Computed values

A neutral P vacancy (site 1 of 2) in Al5P3Sb2 [Imm2] (50-atom cell, from the pure elements) was studied in MACE-MPA-0 (machine-learned potential) (remark: doubtful), where its formation enthalpy equals 3.0 eV.
Cd2Hg4Se5S [P1] was studied in r2SCAN meta-GGA, where its ΔH_mix relative to CdHg2Se3 (Cc) and CdHg2S3 (Cc) equals 3.308 meV atom⁻¹.
Experimentally, WCaO4 (scheelite, I41/a) has a formation enthalpy of -1645.2 kJ/mol, or -2.8419 eV/atom (298.15 K). Within DFT-LDA, WCaO4 [P2/c] is found to have a ΔH_f of -3.0 eV atom⁻¹.
Within r2SCAN meta-GGA, a (001) slab of BaH4O2Br2 [C2/c] (d_slab = 3.8 Å) is found to have an electron affinity (EA) of 1.6 eV.